{"compound": "AgCd₂InSe₄", "space_group": "I4̄2m, #121", "method": "r2SCAN+rVV10", "theoretical smallest direct gap [eV]": 0.64}
{"compound": "TaW₃", "space_group": "Immm, #71", "method": "r2SCAN, at 300 K with vibrations", "mean atomic volume at T = 300 K (r²SCAN, lattice vibrations included) [Å^3/atom]": 16.40}
{"compound": "Sr₃Ga₃TaSi₂O₁₄", "space_group": "P321, #150", "system": "(101̄0) surface", "method": "band alignment in G0W0 (on r2SCAN's bands)", "IP (G0W0, most stable surface) [eV]": 8.74, "E_vac − E_CBM (G_0W_0) [eV]": 2.02}
{"compound": "YPdPb", "space_group": "P-62m", "system": "species: O2", "method": "r2SCAN", "energy release (−ΔE) on reactive uptake of O₂ [eV per molecule]": 10.49, "O₂ uptake by weight in the first reaction step [%]": 4.5}
{"compound": "K₂TeBr₂Cl₄", "space_group": "P2₁/c, #14", "method": "r2SCAN+rVV10", "effective static dielectric constant seen by a point charge": 7.1}
{"compound": "Sc₂RhIn", "space_group": "Fm3̄m, #225", "system": "(1 1 0) surface", "method": "the study of adsorption in HSE06+D4 (starting from r2SCAN's structures)", "adsorption energy of oxygen from HSE06 with the D4 dispersion correction [eV]": -2.575}
{"compound": "SmGaTe₂", "space_group": "R3̄m, #166", "method": "HSE06+D3", "remark": "4f levels left out", "theoretical band gap [eV]": 0.00}
{"compound": "MgBeSn2As4", "space_group": "I-4", "method": "r2SCAN+rVV10", "particle elongation (Gibbs–Wulff construction)": 1.06, "Wulff shape flatness": 1, "Wulff area fraction of the main facet family [%]": 34, "average surface energy γ_avg of the Wulff particle [J m-2]": 0.88, "5 nm particle formation energy [eV per atom]": -0.138, "sphericity of the Wulff shape": 0.96}
{"compound": "UHfNb2C4", "space_group": "R3m", "method": "r2SCAN", "shear elastic modulus [GPa]": 157, "modulus of elasticity in tension [GPa]": 384}
{"compound": "Mg₂ZnAs₂", "space_group": "P3m1, #156", "method": "G0W0 with spin-orbit coupling", "theoretical band gap [eV]": 1.36}
{"compound": "Cu8In7AlSe8S8", "space_group": "C2", "method": "HSEsol", "average volume per atom [Å^3/atom]": 22.0}
{"compound": "La2Au6Sn", "space_group": "P-3m1", "method": "HSE06", "theoretical band gap [eV]": 0.00}